Calculated properties

| Compound | Symmetry | Functional | Result |
|---|---|---|---|
| antiperovskite Co3ZnN | - | PBEsol | density of states within about 0.2 eV of the Fermi energy 0.965 states/eV per atom; spin polarization ratio near the Fermi energy -34.35 %; largest local spin magnetic moment μ_spin 0.968 μ_B |
| rhombohedral PtNi3Sn4 | R3m | RPBE | E_form -0.1 eV atom⁻¹ |